Simulation summary

CH₃N(CH₂)CH₃/Al₃Ti(110) (Al-terminated) was studied in rev-vdW-DF2, where its shortest bond from adsorbate C to surface Al equals 2.06 Å, its shortest bond from adsorbate N to surface Al equals 2.07 Å and its longest C-N bond length within the adsorbate equals 1.51 Å.

CH₂CN/RuAl(100) (Al-terminated) was studied in rev-vdW-DF2, where its shortest bond from adsorbate C to surface Al equals 2.06 Å, its shortest bond from adsorbate N to surface Al equals 1.91 Å, its shortest bond from adsorbate N to surface Ru equals 2.44 Å, its longest C-H bond length within the adsorbate equals 1.10 Å, its C-C bond length within the adsorbate equals 1.42 Å and its C-N bond length within the adsorbate equals 1.38 Å.